DFT results

In3Ga3PAs5 [P3m1] by DFT (PBE) => a 4.182 Å, lattice parameter c 20.73 Å
Li [Im-3m], (110)-oriented surface, slab thickness = 14.6 Å by r2SCAN meta-GGA => vacuum work function 3.2 eV; vs measured: Li (Im-3m): work function = 2.93 eV (polycrystal, field emission)
SnSi5 [I-4m2], substitutional antimony on the tin site, 1/5 substitution by AM05 => calculated widest DOS gap near the Fermi level E_F 0.309 eV, calculated E_gap (HOMO-LUMO) 0.000 eV
TaMoSe2Te2 [P1], substitutional chlorine on the selenium site (site 3 of 4), 1/8 substitution by PBE+D3(BJ) => a 3.447 Å, b lattice parameter 5.967 Å, lattice parameter c 13.57 Å, average of the 3 shortest interatomic distances from the doping site 2.516 Å, ΔV_atom/V_atom 0.000 %
ordered ZnSe0.5Te0.5 [P3m1], neutral vacancy on the zinc sublattice (next to 1 Se and 3 Te), supercell of 36 atoms by DFT-LDA => net magnetic moment of the simulation cell (spin only) 0.000 Bohr magnetons, max. atomic spin moment m_s 0.000 Bohr magnetons
Na3SbO3 [I-43m], neutral Na vacancy, 28-atom cell by DFT (PBEsol) => net magnetic moment of the simulation cell (spin only) 0.992 Bohr magnetons, max. atomic spin moment m_s 0.072 Bohr magnetons
B19 TiPt, (001)-oriented surface, slab thickness = 4.8 Å by DFT (PBE) => vacuum work function 3.8 eV
cubic SrTiO3 [Pm-3m], neutral Li interstitial, 40-atom cell, from the pure elements by DFT (PBE) (remark: doubtful: it includes the strain energy of another functional's geometry) => E_form 1.1 eV
ordered Ge0.75Si0.25 [P6_3mc], substitutional phosphorus on the germanium site (next to 4 Ge), 1/24 substitution by DFT (PBEsol) => a 3.953 Å, lattice parameter c 12.91 Å, average of the 4 shortest interatomic distances from the doping site 2.413 Å, ΔV_atom/V_atom -0.527 %
AuCu3-type LuPd3 by r2SCAN meta-GGA (remark: doubtful) => density of states N(E) averaged over approximately E_F ± 0.4 eV 0.436 states/eV per atom
γ-P3N5, (100)-oriented surface, slab thickness = 3.9 Å by r2SCAN meta-GGA => mean NN distance 1.556 Å, vertical distance between the film's topmost and bottommost nuclei 2.849 Å, minimum interatomic distance 1.135 Å
ordered Hf0.75Zr0.25Se2, nanosheet by r2SCAN meta-GGA (remark: doubtful) => electron band mass 0.40 m₀
beta-CsCl, (110)-oriented surface, slab thickness = 9.8 Å by PBEsol+D3(BJ) => calculated energy gap 4.2 eV; vs measured: bulk CsCl (CsCl type, Pm-3m): band gap = 8.3 eV (mostly low-temperature values)
monoclinic Cr3Se4 [C2/m], (110) surface, 7.0 Å film by RPBE => vacuum work function 4.8 eV
Mg2Sn3Ge3O8 [Pm] by DFT (PBEsol) => average bond length from Sn to its 4 closest atoms 2.229 Å, average bond length from Ge to its 4 closest atoms 2.084 Å
Ti2PBr [P-6m2], (11-20)-oriented surface, slab thickness = 10.1 Å by vdW-DF2 => density of states N(E) averaged over approximately E_F ± 0.2 eV 0.852 states/eV per atom